## Ag2GeTe4Zn in I-4, start: r²SCAN
GW (G0W0@r2SCAN) results
calculated band-gap energy: 0.84 eV

## cobalt arsenide (CoAs) in P63/mmc, (10-12) face
r2SCAN meta-GGA results
E_surf: 1.22 J/m^2